(CH3)2NNH2 on Ru(0001) precovered with 1.3 ethylbenzene molecules per nm², 1.59 nm² cell, PhEt: ethylbenzene; rev-vdW-DF2; shortest bond from adsorbate N to surface Ru: 2.20 Å; C-N bond length within the adsorbate: 1.48 Å; N-N bond length within the adsorbate: 1.48 Å